1. ReCuAl2 (Fm-3m, cubic): DFT (r2SCAN) volume per atom 14 Å³/atom